bare W(110), HfCl4 adsorbed on a full inhibitor layer of ethanethiol (bound by EtSH → C2H5S* + ½ H2; 6.1 per nm²), less one molecule per cell,, 1.48 nm² cell; r²SCAN+rVV10 (remark: it binds more strongly between the inhibitors); nearest-neighbour distance from the molecule's Hf to inhibitor H: 3.16 Å; vertical position of the precursor's Hf atom relative to the topmost non-hydrogen atom of the unperturbed layer, positive above: 1.4 Å; net charge of the adsorbed molecule by Bader charge analysis: -0.08 e